First-principles data

With r²SCAN+rVV10, we obtain for Br5Cs2ISn2 (space group Pmc21, No. 26) a magnetic moment per atom of 0.0 μB per atom.
Calculations on vimsite (calcium metaborate dihydrate) with r²SCAN+rVV10 yield a magnetic moment per atom of 0.0 μB per atom.
Calculations on Al2B3O10V2 (space group P321, No. 150) with DFT-PBE yield a magnetic moment per atom of 0.3 μB per atom.
Calculations on As2BaMg4Sn (space group R-3m, No. 166) with vdW-DF-cx yield a magnetic moment per atom of 0.0 μB per atom.
With DFT-r2SCAN, we obtain for AlSiY (space group Cmcm, No. 63) a magnetic moment per atom of 0.0 μB per atom.
With r²SCAN+rVV10, we obtain for AsBeGaTe (space group R3m, No. 160) a magnetic moment per atom of 0.0 μB per atom.
Calculations on AsGe2Mn3 (space group Cmcm, No. 63) with DFT-r2SCAN yield a magnetic moment per atom of 1.6 μB per atom.
With DFT-r2SCAN, we obtain for TiCoSn (space group F-43m) a magnetic moment per atom of 0.0 μB per atom. As measured, it has a saturation moment per atom of 0.119 μB (C1_b half-Heusler).
With r²SCAN+U, we obtain for Fr2RbMnO4 (space group P21/m) a magnetic moment per atom of 0.0 μB per atom.
Calculations on Ge3NiTb (space group Cmmm, No. 65) with DFT-r2SCAN (remark: 4f moments left out) yield a magnetic moment per atom of 0.0 μB per atom.
Calculations on Ge3Mn8Ni6 (space group Pm-3m, No. 221) with DFT-r2SCAN yield a magnetic moment per atom of 0.0 μB per atom.
With r²SCAN+U, we obtain for CdCl3FeO (space group Cmcm, No. 63) a magnetic moment per atom of 0.0 μB per atom.